Ag2PAsO6 [P-1] by PBEsol (remark: doubtful) => directionally averaged hole effective mass (harmonic mean) 2.709 m_0
ordered SrS0.25Se0.75 [P4/mmm] by PBEsol => elastic stiffness constant C13 15.56 GPa, elastic stiffness constant C33 110.4 GPa, elastic stiffness constant C44 22.44 GPa, Poisson's ratio (Voigt–Reuss–Hill average) 0.234, longitudinal sound velocity vl (polycrystalline) 4.443 km s⁻¹, transverse elastic wave velocity in the polycrystal 2.617 km s⁻¹
Ag2SiS3 [Cc], -3% [010] uniaxial strain, lateral dimensions fixed by HSE06 => calculated direct gap Eg,dir 2.587 eV, E_strained − E_unstrained 5.961 meV atom⁻¹, uniaxial stress σ (positive in tension) -2.987 GPa
AlGaLa [P6_3/mmc] by HSE06 => lowest optical phonon frequency at Γ (imaginary shown as negative) 59.22 cm^-1
strontium hexafluoroplumbate [R-3] by PBEsol => lowest optical phonon frequency at Γ (imaginary shown as negative) 36.99 cm^-1, average high-frequency dielectric constant 2.059, long-wavelength index of refraction (isotropic average) 1.435, birefringence Δn (ne − no) 0.004
ceria (CeO2) [Fm-3m], -0.75% uniaxial strain along [001] by r2SCAN => E_strained − E_unstrained 0.899 meV atom⁻¹, uniaxial stress σ (positive in tension) -2.367 GPa
AgRhW2 [I4/mmm] by PBEsol => lowest optical phonon frequency at Γ (imaginary shown as negative) 119.2 cm^-1, ρab (phonon-limited, 300 K) 36.07 uOhm cm, c-axis electron-phonon resistivity at 300 K 53.86 uOhm cm, λep 1.024, conduction-electron mean free path at 300 K 2.896 nm
NiCo3 [Pm-3m], P = 4.5 GPa by PBEsol => cell volume per atom 10.2 Å^3/atom
NbLaCa2O6 [C2/m] by r2SCAN => enthalpy of formation -3.26 eV/atom
GaAlN2 [P4/nmm], +3% shear strain between [110] and [001] by PBEsol => lowest optical phonon frequency at Γ (imaginary shown as negative) 156.4 cm^-1, lattice thermal conductivity (κxx + κyy + κzz)/3 at 300 K 17.18 W/m-K, κL perpendicular to c at 300 K 19.42 W/m-K, c-axis lattice thermal conductivity at 300 K 12.70 W/m-K, lattice thermal conductivity (κxx + κyy + κzz)/3 at 300 K with one isotope per element 17.25 W/m-K
Pd6In3HfGa2 [Cmmm] by LDA (remark: doubtful: it includes the strain energy of another functional's geometry) => energy of mixing ΔE_mix (reference states: Pd2InHf and Pd2InGa, both in space group P4/mmm) -21.81 meV atom⁻¹
LiTaPtHg [F-43m] by LDA => enthalpy of formation -0.30 eV/atom